First-principles data

According to LC-ωPBE-D3(BJ)/SMD//B3LYP-D4, Si–Cl bond cleavage in SiCl(OH)2-Cl by F⁻ in aqueous solution (3 additional explicit water molecules, 1 M etchant, associative mechanism) (remark: this method missed its lab check) has a Gibbs energy of the reactant complex relative to the separated reactants (25 °C) of 6.1 kJ/mol, a Gibbs energy of the first transition state relative to the separated reactants (Si-F forms, 25 °C) of 38.6 kJ/mol, a Gibbs energy of the intermediate relative to the separated reactants (adduct, 25 °C) of -16.1 kJ/mol, a Gibbs energy of the second transition state relative to the separated reactants (Si-Cl breaks, 25 °C) of -10.2 kJ/mol and a Gibbs energy of the product complex relative to the separated reactants (25 °C) of -62.2 kJ/mol. According to r2SCAN ΔSCF on r2SCAN+rVV10 geometries, a C atom (in C8H20MoN3; bonded to N and 3 C; one of 2 alike) of the adsorbed product of the step O-Mo(NtBu)2(NMe2)* + NH3 → O-Mo(NtBu)2(NH2)* + HNMe2 (earlier: Mo(NtBu)2(NMe2)2 binds at O-H and loses NMe2 as HNMe2) on (101)-oriented α-cristobalite SiO2 with a single-silanol surface concentration of 4.9 × 10¹⁴ cm⁻² (surface coverage 0.61 nm⁻²) (remark: its lab check passed, but had no case like this; the product may have lower forms) has a core-level C 1s binding energy (from the vacuum level of the adsorbate-free surface, calibrated to one measured line) of 291.46 eV. At the CCSD(T)//ωB97X-D3(BJ) level, e + RhOBr → O + RhBr+ + 2e (dissociative ionization, gas phase) (remark: not checked against measurements; some of this molecule's thresholds have a large triples correction) shows a thermochemical threshold energy at 0 K of 12.63 eV. According to CCSD(T)//PBE0-D3(BJ), the gas-phase reaction TeHEt → TeH2 + C2H4 (remark: not checked against measurements) has a reaction enthalpy at 298 K of 92.2 kJ/mol. According to HSE06 ΔSCF on r2SCAN+rVV10 geometries, an F atom (in F5Mo; bonded to Mo; one of 2 alike) of the adsorbed product of the step MoF6 → MoF5* + F* on bare monoclinic HfO2(-111) (coverage 0.76 per nm²) (remark: its lab check passed, but had no case like this; the product may have lower forms) has a core-level F 1s binding energy (from the vacuum level of the adsorbate-free surface, calibrated to one measured line) of 689.88 eV. According to PBE0-D3(BJ)//ωB97X-D3(BJ), HfCl4 + AlH3 → HfHCl3 + AlH2Cl (gas-phase ligand exchange) (remark: not checked against measurements) has a reaction enthalpy at 298 K of 36.5 kJ/mol. At the transition-state theory on optB88-vdW//r2SCAN+rVV10 level, the reaction EtOH → OEt* + H* (by O-H scission; EtOH = ethanol) on clean (001) surface of C54-type TiSi2 (cell footprint 1.57 nm², gas pressure set to 10 Pa) (remark: r2SCAN+rVV10 missed its lab check on sticking probabilities; assumes that the H is carried off; other bonds change too; the slab has a lower form) shows a log10 of the net rate per site in s⁻¹, ignoring competing reactions (150 °C) of 4.6, a log10 of the net rate per site in s⁻¹, ignoring competing reactions (250 °C) of 4.5, a log10 of the net rate per site in s⁻¹, ignoring competing reactions (350 °C) of 4.5 and a log10 of the net rate per site in s⁻¹, ignoring competing reactions (450 °C) of 4.5. According to detailed balance with unit sticking on optB88-vdW//rev-vdW-DF2, SiHCl3_ads on nickel (111) (remark: the same calculation in rev-vdW-DF2 missed its lab check on binding energies; some starts fell apart, so it may be short-lived) has a log10 of the desorption rate constant in s⁻¹ (200 °C) of 10.6, a log10 of the desorption rate constant in s⁻¹ (300 °C) of 11.4 and a log10 of the desorption rate constant in s⁻¹ (400 °C) of 11.9. According to PBE0-D3(BJ)/SMD//B3LYP-D4, the aqueous cleavage of the Si-C bond of Si(CH3)2(OH)-CH3 (a cluster model of a low-k organosilicate) by acid hydrolysis with H3O⁺ (3 further explicit waters, etchant at 1 mol/L, dissociative path) (remark: this method missed its lab check; probably too high, as the hydronium must stay beside the bond) has a Gibbs energy barrier at 25 °C (largest rise from the reactants or any minimum reached first) of 151.2 kJ/mol and a log10 of the Eyring rate per bond in s⁻¹ (25 °C, 1 mol/L of etchant) of -13.7. According to binary-encounter-Bethe (BEB) theory on Hartree-Fock orbitals with an ωB97M-V threshold, gaseous Sc(vinyl)Cl2 (name: dichloro(vinyl)scandium) (remark: not checked against measurements; Hartree-Fock's electronic state may differ from DFT's) has an electron-impact ionization rate coefficient (Maxwellian electrons, kT = 2 eV) of 2.9e-16 m³/s, an electron-impact ionization rate coefficient (Maxwellian electrons, kT = 3 eV) of 2.7e-15 m³/s, an electron-impact ionization rate coefficient (Maxwellian electrons, kT = 5 eV) of 1.9e-14 m³/s and an electron-impact ionization rate coefficient (Maxwellian electrons, kT = 10 eV) of 1e-13 m³/s. At the rev-vdW-DF2 level, TaCl5* + Al* → TaCl4* + AlCl* on Al-terminated Al3Ta(110) (remark: this method missed its lab check; a lower path, on which other bonds change too, may exist) shows an activation barrier from the separately adsorbed reactants of 0.83 eV. According to ωB97M-V//ωB97X-D3(BJ), the gas-phase oxidative addition Ni(CO)3 + CH4 → NiH(CH3)(CO)3 (remark: this method missed its lab check on transition metals' reaction enthalpies; a species has a lower, rearranged form; the path may end in a higher isomer of the product) has a reaction enthalpy at 298 K of 133.0 kJ/mol, a Gibbs energy of reaction at 100 °C and 1 bar of 185.1 kJ/mol, a Gibbs energy of reaction at 200 °C and 1 bar of 199.0 kJ/mol, a Gibbs energy of reaction at 300 °C and 1 bar of 212.5 kJ/mol and a Gibbs energy of reaction at 400 °C and 1 bar of 225.8 kJ/mol. According to harmonic transition-state theory on rev-vdW-DF2, surface decomposition of SiHF* to SiF* + H* on the Si termination of CoSi2(111) (remark: this method missed its lab check on barriers) has a log10 of the forward rate constant in s⁻¹ (200 °C) of 3.8, a log10 of the forward rate constant in s⁻¹ (300 °C) of 5.5, a log10 of the forward rate constant in s⁻¹ (400 °C) of 6.6 and a log10 of the backward rate constant in s⁻¹ (300 °C, per site at unit coverages) of 4.8. At the B2GP-PLYP-D3(BJ)//ωB97X-D3(BJ) level, gaseous InBr3(SMe2) (name: tribromo(dimethyl sulfide)indium) (remark: not checked against measurements; DFT may falsely share the charge between the ion's pieces) shows an adiabatic ionization energy (the cation is in loosely held pieces) of 9.06 eV. At the rev-vdW-DF2 on r2SCAN+rVV10 geometries level, one Ru atom on free-standing pristine monolayer h-BN (remark: not checked against measurements; the top is a crossing of two electronic states) shows a barrier to pass through the sheet from where it lands of 4.95 eV. At the unimolecular rate theory on ωB97M-V//PBE0-D3(BJ) level, gaseous Ru(hfac)2(CO)2 (10 Pa in 100 Pa of N2, hfac: hexafluoroacetylacetonate) (remark: this method missed its lab check on main-group rates) shows a log10 of an upper bound on the total one-step unimolecular decomposition rate in s⁻¹ (100 °C) of -5.0, a log10 of an upper bound on the total one-step unimolecular decomposition rate in s⁻¹ (200 °C) of -0.1, a log10 of an upper bound on the total one-step unimolecular decomposition rate in s⁻¹ (300 °C) of 3.0, a log10 of an upper bound on the total one-step unimolecular decomposition rate in s⁻¹ (400 °C) of 5.2 and a temperature at which an upper bound on the total one-step unimolecular decomposition rate reaches 0.01 s⁻¹ of 155 °C. According to ωB97M(2)//PBE0-D3(BJ), the gas-phase reaction GaMe3(py) → GaMe3 + pyridine (py: pyridine) (remark: this method missed its lab check) has a bond dissociation enthalpy at 298 K of 80.4 kJ/mol. At the HSE06 ΔSCF on r2SCAN+rVV10 geometries level, a Cl atom (bonded to Al of the surface) of reacted SiH3Cl (split into SiH3 (on O) and Cl (on Al)) on clean α-Al2O3(0001) surface (surface coverage 0.73 nm⁻²) (remark: not checked against measurements; other products may be lower) shows a core-level Cl 2p3/2 binding-energy shift (relative to Cl bonded to Si in gaseous SiH3Cl) of -3.38 eV. At the transition-state theory on ωB97M-V//r2SCAN+rVV10 level, the reaction C4H11N* → C4H8 + H2N* + H* at a full inhibitor layer of butylamine (bound by BuNH2 → C4H11N*; 1.7 per nm²) on a-Si3N4 with an areal density of 4.3 per nm² for NH2 and 4.3 per nm² for NH (1.16 nm² periodic slab model) (remark: r2SCAN+rVV10 missed its lab check on layers' densities and losses; its edge-sharing tetrahedra may be unusually reactive; one patch of a glass that a learned potential made; other bonds change too; the slab has a lower form) shows a log10 of the reverse rate constant in s⁻¹ (250 °C) of -8.6, a Arrhenius activation energy of desorption of the gaseous product (250 °C) of 0.42 eV and a log10 of the rate constant of desorption of the gaseous product in s⁻¹ (250 °C) of 12.1. At the RPBE//PBE0-D3(BJ) level, the gas-phase reaction cyclo[C(CH2CH3)(SiCl3)CHCHCHCH] → cyclo[C(CHCH3)CHCHCHCH] + SiHCl3 (remark: not checked against measurements) shows a reaction enthalpy at 298 K of 51.0 kJ/mol. According to r2SCAN on r2SCAN+rVV10 geometries, a C atom (bonded to 3 H and N; one of 8 alike) of intact adsorbed Zr(NMe2)4 on clean (111) surface of iridium (surface coverage 0.98 nm⁻²) has a Bader charge of C (ground state) of 0.33 e, a Bader charge of C (with the core hole, counting its charge) of -0.79 e, an adsorbate's gain of Bader electrons with the core hole (which overstates the charge transfer) of 0.56 and a range of the initial-state C 1s shifts over the like atoms (highest less lowest) of 0.42 eV. At the r2SCAN+rVV10 on rescaled r2SCAN geometries level, the V_Ir–O complex in IrSi (space group Pnma) (remark: not checked against measurements) shows a log10 of the vacancies per host atom needed to trap half of the O (100 °C) of -32.6, a log10 of the vacancies per host atom needed to trap half of the O (400 °C) of -18.0 and a log10 of the vacancies per host atom needed to trap half of the O (800 °C) of -11.2. At the scalar-relativistic r2SCAN level, the Se–Xe pair (neutral atoms, isolated) (lowest potential curve found, separated-atom asymptote set to zero) (remark: not checked against measurements) shows an interaction energy (2.2 Å apart) of 1.699 eV, an interaction energy (2.4 Å apart) of 0.873 eV, an interaction energy (2.6 Å apart) of 0.724 eV, an interaction energy (2.8 Å apart) of 0.432 eV, an interaction energy (3 Å apart) of 0.177 eV and an interaction energy (3.25 Å apart) of 0.037 eV. At the r2SCAN meta-GGA level, interstitial S atom at the asymmetric Σ75 interface joining (3 -4 0) and (2 -11 10) faces of fcc Cu grains, 52.2° misorientation (number 45 of 62 candidate sites, most stable first, ranked by a machine-learned force field, solute areal density 1.04 nm⁻²) (remark: not checked against measurements; the solute changed the boundary's structure) shows a segregation energy from its most stable site in bulk Cu (negative if bound) of -0.26 eV.